DFT results

| compound | space group | system | theory | remark | highest Γ-point phonon frequency [cm⁻¹] |
|---|---|---|---|---|---|
| S2SnSr | P4/mmm, No. 123 | at the lattice parameters of CaSnS2 | DFT (PBEsol) | without LO-TO splitting | 282 |
| BaGeO3 (barium metagermanate) | R-3, No. 148 | -0.5% isotropic strain within the (11-20) plane | DFT (r2SCAN) | without LO-TO splitting | 697 |